Simulation summary

| Compound | Space group | Method | Result |
|---|---|---|---|
| Ir2Mg5La | No. 71 | r²SCAN | net magnetization 0.00 μB per atom |
| 2H-NbLiSe2 | - | derived from AMSET without the carriers' screening of phonons (r2SCAN's bands fitted to HSE06's, with spin-orbit coupling), and from the phonons' Boltzmann equation (r2SCAN+rVV10) | figure of merit zT at 600 K and optimal hole doping, with κl scaled from its 300 K value 0.179 |
| BiCu3S3 | P212121 | a fit to the RPA's screening (on r2SCAN's bands) | inverse screening length μ 1.29 Å⁻¹ |
| Sn2SiTe6 | No. 15 | HSE06 | theoretical direct band gap 1.31 eV |